Relaxed structures from a DFT study of a regular Si-O bond near the interface of orthorhombic HfO2(100) on amorphous SiO2

They can include metastable forms and reference structures, such as a clean host or a free molecule. Learned potentials proposed many of the starting structures, and made any amorphous part.

A reaction's end (H2Hf50O174Si37), relaxed in HSE06:
263
Lattice="11.2608 0 0 0.0512 11.2991 0 0 0 25.829" pbc="T T T"
O 9.646 7.973 0.012
O 11.166 10.222 0.038
O 6.714 1.079 0.149
O 2.874 6.012 0.161
O 4.939 7.644 0.22
O 9.273 1.911 0.295
O 0.341 6.766 0.324
O 7.239 8.847 0.265
O 4.87 4.15 0.425
O 2.447 10.92 0.386
Hf 2.398 1.837 0.945
Hf 9.076 4.118 0.953
Hf 1.09 4.96 0.958
Hf 3.547 9.294 1.086
Hf 11.252 8.573 1.191
Hf 4.618 5.876 1.29
Hf 6.806 10.686 1.259
Hf 10.422 0.61 1.432
Hf 5.879 2.794 1.355
Hf 8.194 7.381 1.402
O 4.221 1.606 1.785
O 10.866 3.702 1.848
O 8.756 10.71 1.751
O 6.554 6.191 1.88
O 1.853 8.43 1.896
O 0.942 1.093 2.447
O 7.669 3.324 2.42
O 2.013 3.393 2.432
O 5.313 10.055 2.398
O 8.855 5.593 2.574
O 4.151 7.878 2.642
O 9.886 7.905 2.554
O 6.461 1.016 2.72
O 3.209 5.566 2.656
O 10.993 10.192 2.671
O 0.72 6.122 2.943
O 5.292 4.001 3.031
O 7.479 8.643 2.984
O 3.017 10.683 3.019
O 9.768 1.624 3.109
Hf 4.592 0.511 3.596
Hf 0.26 2.838 3.607
Hf 7.032 5.096 3.641
Hf 2.416 7.296 3.608
Hf 9.239 9.659 3.707
Hf 7.92 1.808 4.014
Hf 3.42 4.057 4.01
Hf 10.266 6.278 4.012
Hf 5.634 8.557 3.958
Hf 1.261 10.835 3.974
O 3.488 1.965 4.46
O 10.304 4.224 4.519
O 5.805 6.502 4.479
O 1.25 8.751 4.501
O 8.071 11.058 4.526
O 0.512 1.284 5.014
O 7.274 3.557 5.049
O 9.532 8.075 5.045
O 5.048 10.318 5.012
O 2.74 5.804 5.109
O 1.671 3.535 5.209
O 8.436 5.806 5.198
O 3.928 8.051 5.238
O 10.675 10.338 5.245
O 6.158 1.296 5.305
O 9.129 2.023 5.75
O 4.655 4.25 5.715
O 0.174 6.513 5.72
O 6.923 8.794 5.675
O 2.458 11.047 5.711
Hf 2.293 1.791 6.261
Hf 9.067 4.071 6.278
Hf 4.553 6.321 6.263
Hf 0.072 8.597 6.252
Hf 6.824 10.851 6.264
Hf 10.319 0.627 6.597
Hf 5.832 2.868 6.65
Hf 1.355 5.112 6.646
Hf 8.082 7.398 6.581
Hf 3.635 9.639 6.599
O 6.396 6.206 7.104
O 1.911 8.523 7.127
O 4.11 1.737 7.179
O 10.895 3.959 7.161
O 8.637 10.789 7.161
O 0.826 1.133 7.577
O 9.86 7.93 7.626
O 5.391 10.203 7.634
O 7.606 3.426 7.7
O 3.141 5.641 7.675
O 8.744 5.664 7.813
O 4.261 7.943 7.834
O 10.994 10.173 7.797
O 6.495 1.154 7.943
O 1.981 3.377 7.907
O 0.765 6.238 8.335
O 7.498 8.529 8.321
O 9.738 1.738 8.412
O 5.237 3.941 8.412
O 3.067 10.777 8.358
Hf 4.72 0.636 8.931
Hf 0.181 2.868 8.922
Hf 6.92 5.194 8.886
Hf 2.495 7.398 8.856
Hf 9.191 9.697 8.856
Hf 1.219 10.778 9.13
Hf 10.168 6.393 9.164
Hf 7.898 1.914 9.326
Hf 3.413 4.018 9.328
Hf 5.679 8.668 9.271
O 1.206 8.728 9.641
O 5.677 6.575 9.671
O 10.275 4.327 9.81
O 8.241 11.214 9.941
O 3.516 1.949 9.968
O 0.629 1.216 10.083
O 2.721 5.81 10.232
O 9.559 8.134 10.212
O 5.14 10.43 10.225
O 10.665 10.337 10.331
O 7.273 3.698 10.383
O 8.378 5.948 10.37
O 3.867 8.164 10.502
O 6.157 1.448 10.589
O 1.597 3.526 10.596
O 6.97 8.919 10.941
O 4.634 4.289 11.03
O 11.261 6.539 10.996
O 9.106 2.198 11.129
O 2.256 10.812 11.093
Hf 4.445 6.379 11.412
Hf 0.12 8.631 11.413
Hf 2.162 1.546 11.484
Hf 9.006 4.257 11.468
Hf 9.942 0.406 11.649
Hf 6.706 10.924 11.637
Hf 1.229 5.25 11.825
Hf 8.198 7.531 11.817
Hf 5.89 3.039 12.077
O 6.359 6.339 12.138
O 1.813 8.208 12.271
Hf 3.338 9.464 12.275
O 10.813 3.975 12.489
O 0.281 1.475 12.585
O 8.433 11.045 12.561
O 3.006 5.786 12.8
O 3.462 1.001 12.927
O 9.863 8.157 12.859
O 10.956 10.285 12.902
O 8.759 5.783 12.953
O 5.163 10.355 13.043
O 6.077 1.259 13.091
O 4.601 7.715 13.123
O 1.893 3.268 13.234
O 7.455 3.786 13.19
Si 0.281 2.863 13.388
O 7.271 8.24 13.522
O 4.534 3.406 13.554
Si 6.078 7.205 13.553
Si 4.778 0.51 13.742
O 0.801 5.828 13.746
Si 10.311 9.255 13.99
Si 7.797 5.135 14.11
O 2.72 9.84 14.146
Si 2.278 6.102 14.287
Si 3.16 3.495 14.352
O 6.46 5.977 14.585
O 10.996 2.672 14.845
O 0.321 8.702 14.803
O 2.889 4.869 15.144
Si 1.893 8.903 15.146
O 9.188 9.593 15.105
O 2.546 7.416 15.16
O 4.756 0.672 15.37
O 2.845 2.335 15.441
O 8.681 4.979 15.448
H 5.564 8.641 15.861
O 0.384 0.295 15.961
H 5.042 8.128 16.009
Si 11.025 1.76 16.176
Si 4.088 1.821 16.331
O 9.489 7.346 16.419
O 5.025 3.152 16.497
O 9.474 1.559 16.578
Si 9.203 8.935 16.6
Si 9.382 5.762 16.691
O 1.824 9.51 16.666
O 10.775 5.009 17.03
Si 0.594 10.452 17.123
O 0.545 2.627 17.292
O 7.46 3.078 17.264
O 7.786 9.151 17.407
O 10.448 9.652 17.368
Si 6.005 3.588 17.703
O 3.669 1.387 17.841
Si 8.65 2.169 17.82
Si 11.038 3.805 18.093
O 6.063 5.161 18.109
O 8.597 5.564 18.072
O 0.929 11.273 18.48
O 8.007 0.961 18.661
O 9.683 3.094 18.665
Si 7.066 8.908 18.868
O 5.534 2.763 19.006
Si 7.305 5.804 18.968
O 5.452 9.056 19.157
Si 4.237 1.855 19.305
O 0.654 4.311 19.322
O 7.289 7.373 19.262
O 1.259 6.881 19.664
Si 8.421 0.087 19.948
O 7.783 9.934 19.89
Si 0.335 10.922 19.94
O 10.05 11.259 20.003
O 4.705 0.553 20.111
O 0.531 9.344 20.065
O 3.277 2.664 20.349
O 7.439 5.061 20.388
Si 1.151 5.419 20.35
O 3.07 8.704 20.374
Si 1.537 8.21 20.547
Si 4.675 8.78 20.575
O 2.623 5.092 20.891
O 0.987 0.445 21.119
O 5.067 4.346 21.194
O 7.991 0.892 21.254
O 5.182 7.436 21.324
Si 3.553 3.897 21.398
O 0.182 5.503 21.649
Si 4.679 0.187 21.69
Si 6.569 4.618 21.669
O 5.04 9.915 21.674
O 1.071 7.918 22.073
O 7.22 3.266 22.239
O 3.258 0.458 22.345
Si 7.237 1.672 22.408
Si 1.686 0.664 22.541
O 5.748 1.066 22.52
O 6.487 5.771 22.806
Si 0.452 6.605 22.811
Si 5.456 7.022 22.867
O 3.348 3.663 22.993
O 1.374 2.133 23.142
O 4.081 6.691 23.631
O 10.355 6.754 23.665
O 6.166 8.218 23.724
O 1.242 10.88 23.65
O 8.084 1.413 23.766
O 1.613 6.209 23.844
Si 2.499 2.846 24.11
Si 2.82 6.952 24.645
O 3.305 1.741 24.943
O 2.653 8.476 25.15
Si 5.867 8.677 25.225
Si 1.147 11.065 25.234
Si 7.905 1.925 25.259
Si 10.147 6.43 25.254
O 1.869 3.573 25.477
O 10.636 4.786 25.511
O 7.414 3.42 25.619
O 5.198 10.099 25.617
O 0.585 1.229 25.756
O 8.602 5.887 25.804

A reaction's end (H2Hf50O174Si37), relaxed in HSE06:
263
Lattice="11.2608 0 0 0.0512 11.2991 0 0 0 25.829" pbc="T T T"
O 9.668 7.956 0.013
O 6.737 1.072 0.142
O 2.888 6.013 0.098
O 11.18 10.211 0.052
O 4.959 7.65 0.2
O 9.296 1.888 0.267
O 0.377 6.764 0.291
O 7.265 8.841 0.268
O 4.891 4.139 0.41
O 2.466 10.919 0.371
Hf 2.419 1.825 0.944
Hf 9.107 4.1 0.943
Hf 1.123 4.971 0.976
Hf 3.572 9.299 1.079
Hf 4.632 5.879 1.248
Hf 11.277 8.555 1.189
Hf 5.902 2.786 1.343
Hf 6.835 10.683 1.253
Hf 10.441 0.598 1.431
Hf 8.215 7.362 1.395
O 4.248 1.591 1.775
O 10.897 3.688 1.843
O 8.781 10.698 1.752
O 6.57 6.171 1.859
O 1.884 8.419 1.882
O 0.967 1.071 2.444
O 7.697 3.306 2.407
O 2.039 3.365 2.442
O 5.344 10.038 2.388
O 9.912 7.886 2.549
O 3.213 5.543 2.599
O 8.88 5.575 2.564
O 4.184 7.856 2.619
O 6.489 1.002 2.716
O 11.018 10.176 2.671
O 0.743 6.114 2.919
O 5.321 3.98 3.021
O 7.512 8.621 2.98
O 3.048 10.665 3.002
O 9.795 1.615 3.102
Hf 4.622 0.495 3.588
Hf 0.293 2.817 3.602
Hf 7.06 5.076 3.625
Hf 2.453 7.282 3.594
Hf 9.27 9.638 3.704
Hf 5.665 8.539 3.94
Hf 7.95 1.792 4.009
Hf 3.453 4.039 3.986
Hf 10.293 6.263 4.005
Hf 1.291 10.816 3.966
O 3.529 1.949 4.454
O 10.348 4.211 4.512
O 5.836 6.485 4.454
O 1.284 8.732 4.487
O 8.109 11.041 4.522
O 0.548 1.263 5.007
O 7.315 3.539 5.035
O 9.571 8.057 5.042
O 5.088 10.299 4.997
O 2.784 5.78 5.07
O 1.711 3.513 5.203
O 8.477 5.787 5.181
O 3.951 8.036 5.204
O 10.712 10.319 5.246
O 6.197 1.272 5.304
O 9.172 2.002 5.743
O 4.694 4.225 5.692
O 0.221 6.495 5.702
O 6.96 8.772 5.662
O 2.501 11.031 5.696
Hf 4.6 6.3 6.237
Hf 0.111 8.578 6.245
Hf 2.329 1.773 6.254
Hf 9.118 4.05 6.265
Hf 6.873 10.829 6.256
Hf 10.366 0.611 6.599
Hf 5.868 2.852 6.636
Hf 1.397 5.088 6.629
Hf 8.125 7.376 6.572
Hf 3.68 9.621 6.572
O 6.455 6.159 7.062
O 1.953 8.526 7.115
O 4.143 1.719 7.187
O 10.945 3.921 7.154
O 8.681 10.78 7.167
O 0.873 1.107 7.568
O 3.181 5.624 7.632
O 9.909 7.906 7.622
O 5.427 10.194 7.614
O 7.658 3.393 7.678
O 8.804 5.639 7.799
O 4.328 7.916 7.765
O 11.039 10.15 7.797
O 6.541 1.133 7.948
O 2.03 3.346 7.908
O 0.808 6.208 8.312
O 7.551 8.524 8.295
O 9.798 1.707 8.426
O 5.279 3.913 8.378
O 3.117 10.747 8.371
Hf 6.989 5.145 8.85
Hf 2.556 7.383 8.818
Hf 9.242 9.671 8.85
Hf 4.764 0.622 8.925
Hf 0.239 2.84 8.927
Hf 1.271 10.713 9.14
Hf 10.236 6.364 9.162
Hf 5.711 8.677 9.225
Hf 7.949 1.882 9.323
Hf 3.451 3.971 9.331
O 5.779 6.569 9.588
O 1.221 8.667 9.63
O 10.316 4.297 9.791
O 8.315 11.19 9.972
O 0.744 1.179 10.068
O 3.585 1.892 10.061
O 2.779 5.779 10.165
O 9.62 8.106 10.212
O 5.226 10.431 10.197
O 10.712 10.309 10.336
O 7.346 3.665 10.353
O 8.434 5.921 10.353
O 3.913 8.143 10.367
O 6.234 1.427 10.604
O 1.66 3.512 10.623
O 4.763 4.26 10.934
O 7.011 8.888 10.917
O 0.061 6.5 11.013
O 9.169 2.181 11.14
Hf 4.539 6.399 11.241
O 2.219 10.699 11.175
Hf 9.06 4.238 11.446
Hf 0.176 8.598 11.417
Hf 2.188 1.44 11.518
Hf 9.926 0.359 11.641
Hf 6.704 10.869 11.655
Hf 8.244 7.502 11.783
Hf 1.339 5.258 11.882
Hf 5.899 3.009 12.048
O 6.412 6.319 12.073
O 1.869 8.099 12.273
O 0.278 1.456 12.549
O 10.884 4.019 12.469
O 3.271 5.49 12.595
Hf 3.257 9.445 12.616
O 8.43 11.022 12.586
O 8.77 5.747 12.949
O 9.889 8.135 12.858
O 10.973 10.262 12.919
O 4.629 7.705 12.999
O 3.339 0.63 13.075
O 5.994 1.202 13.058
O 5.211 10.249 13.145
O 7.437 3.757 13.182
Si 0.285 2.847 13.338
O 1.904 3.2 13.254
H 3.348 6.117 13.357
O 4.477 3.259 13.536
Si 6.099 7.179 13.467
O 7.29 8.209 13.489
Si 4.786 0.416 13.807
O 1.01 5.836 13.816
Si 10.246 9.266 13.991
Si 7.773 5.113 14.084
Si 3.137 3.428 14.388
H 3.288 6.879 14.369
O 6.415 5.957 14.521
O 2.704 9.379 14.531
O 10.936 2.706 14.771
Si 2.141 6.139 14.911
O 0.171 8.746 14.934
O 9.055 9.622 15.034
O 2.825 4.719 15.309
O 4.79 0.599 15.432
O 2.848 2.219 15.438
O 8.614 4.981 15.453
Si 1.644 8.768 15.59
O 0.247 0.355 15.971
Si 10.967 1.858 16.134
O 1.832 7.212 16.078
Si 4.076 1.747 16.367
O 9.316 7.395 16.406
O 9.419 1.715 16.542
O 5.019 3.075 16.522
Si 8.986 8.985 16.535
Si 9.288 5.808 16.684
O 10.717 5.116 17.013
O 1.542 9.641 16.958
O 0.533 2.755 17.192
Si 0.273 10.6 17.22
O 7.537 9.175 17.292
O 7.428 3.053 17.415
O 10.142 9.765 17.377
Si 5.951 3.55 17.753
O 3.615 1.353 17.88
Si 8.692 2.209 17.884
Si 11.042 3.901 18.052
O 5.975 5.134 18.106
O 8.517 5.562 18.061
O 0.351 0.241 18.538
O 8.247 0.909 18.701
O 9.73 3.164 18.685
Si 6.911 8.919 18.789
Si 7.215 5.809 18.942
O 5.461 2.744 19.055
O 0.702 4.399 19.249
O 7.155 7.383 19.159
O 5.322 9.086 19.154
Si 4.163 1.842 19.349
O 1.287 6.95 19.651
O 7.674 9.908 19.805
O 0.664 9.463 19.895
Si 8.364 0.012 20.026
Si 0.186 10.978 20.039
O 4.637 0.552 20.162
Si 1.167 5.483 20.319
O 3.214 2.674 20.383
O 7.384 5.098 20.374
Si 1.512 8.284 20.536
O 3.061 8.726 20.533
O 9.916 11.014 20.463
Si 4.663 8.815 20.63
O 2.623 5.133 20.885
O 0.934 0.522 21.134
O 7.738 0.868 21.21
O 5.04 4.349 21.208
O 5.234 7.468 21.324
Si 3.52 3.922 21.411
O 0.175 5.557 21.599
Si 4.638 0.203 21.746
Si 6.543 4.632 21.667
O 5.08 9.947 21.719
O 0.874 8.034 22.008
O 7.206 3.28 22.224
O 3.197 0.412 22.369
Si 7.145 1.692 22.421
Si 1.637 0.684 22.561
O 5.636 1.146 22.6
O 6.488 5.773 22.813
Si 0.401 6.671 22.764
Si 5.484 7.043 22.866
O 3.313 3.701 23.006
O 1.358 2.152 23.171
O 4.097 6.733 23.608
O 8.057 1.413 23.735
O 1.618 6.326 23.749
O 10.325 6.731 23.654
O 6.211 8.226 23.723
O 1.185 10.886 23.651
Si 2.497 2.858 24.125
Si 2.825 6.989 24.609
O 3.316 1.746 24.935
O 2.673 8.504 25.141
Si 7.923 1.915 25.239
Si 10.165 6.414 25.247
Si 5.898 8.683 25.22
Si 1.152 11.057 25.238
O 1.885 3.572 25.5
O 10.667 4.78 25.515
O 7.439 3.411 25.608
O 5.229 10.105 25.609
O 0.599 1.223 25.762
O 8.623 5.869 25.799
